Simulation summary

ferroelectric orthorhombic hafnia, oxygen divacancy (Va_O–Va_O), ground-state configuration in each charge state
functional: HSE06
remark: its two charges lie on unlike sites or axes; not checked against measurements
(-2/-4) charge transition level above the VBM at -1.5% hydrostatic volume change: 5.462 eV
(-2/-4) charge transition level above the VBM at +1.5% hydrostatic volume change: 5.342 eV
Fermi level above E_V at which the stable charge state changes between -2 and -4, with -2% biaxial strain in the (001) plane: 5.436 eV
Fermi level above E_V at which the stable charge state changes between -2 and -4, with +2% biaxial strain in the (001) plane: 5.325 eV
(-2/-4) charge transition level above the VBM at -1% strain under uniaxial stress along [100]: 5.386 eV
(-2/-4) charge transition level above the VBM at +1% strain under uniaxial stress along [100]: 5.413 eV

4H-silicon carbide, Ta interstitial, ground-state configuration in each charge state
functional: HSE06
remark: not checked against measurements
(+2/+1) charge transition level above the VBM at -1.5% hydrostatic volume change: 1.627 eV
(+2/+1) charge transition level above the VBM at +1.5% hydrostatic volume change: 1.616 eV
Fermi level above E_V at which the stable charge state changes between +2 and +1, with -2% biaxial strain in the (001) plane: 1.591 eV
thermodynamic transition level (+2/+1) relative to the valence band maximum, uniaxial stress along [100] giving -1% strain, energetically preferred orientation: 1.566 eV
thermodynamic transition level (+2/+1) relative to the valence band maximum, uniaxial stress along [100] giving +1% strain, energetically preferred orientation: 1.573 eV

AlN (aluminum nitride), N-Si pair (N_i–Si_Al), ground-state configuration in each charge state
functional: HSE06
remark: the pair may not be bound; not checked against measurements
(+2/+1) charge transition level above the VBM at -1.5% hydrostatic volume change: 1.233 eV
(+2/+1) charge transition level above the VBM at +1.5% hydrostatic volume change: 1.306 eV
Fermi level above E_V at which the stable charge state changes between +2 and +1, with -2% biaxial strain in the (001) plane: 1.369 eV
Fermi level above E_V at which the stable charge state changes between +2 and +1, with +2% biaxial strain in the (001) plane: 1.092 eV
thermodynamic transition level (+2/+1) relative to the valence band maximum, uniaxial stress along [100] giving -1% strain, energetically preferred orientation: 1.274 eV
thermodynamic transition level (+2/+1) relative to the valence band maximum, uniaxial stress along [100] giving +1% strain, energetically preferred orientation: 1.221 eV